GGA-PBEsol gives Mn3Co4Pb in P4/mmm a volume of 12 Å^3/atom.

r2SCAN meta-GGA gives Co2PdSi2 in P4/mbm (+1.2% (100) biaxial strain) a volume of 12 Å^3/atom.

r2SCAN meta-GGA gives La2Ni2O5 in Pbam a volume of 12 Å^3/atom.

GGA-PBEsol predicts that ReMn2Ga in Fm-3m has a volume of 12 Å^3/atom.